Ba2CuO2Cl (R-3m), uniaxial strain ε = +0.5% along [0001]
functional: DFT (PBEsol)
lowest optical phonon at the zone centre (negative if imaginary): 44.93 cm⁻¹
mean lattice thermal conductivity at 300 K: 3.090 W/(m K)
lattice thermal conductivity across the c axis at 300 K: 3.376 W/(m K)
lattice thermal conductivity along the c axis at 300 K: 2.518 W/(m K)
mean lattice thermal conductivity at 300 K with a single isotope of each element: 3.108 W/(m K)

NbTaC2 (P4/nmm)
functional: PET-OMAD-S (machine-learned potential)
lowest optical phonon at the zone centre (negative if imaginary): 102.0 cm⁻¹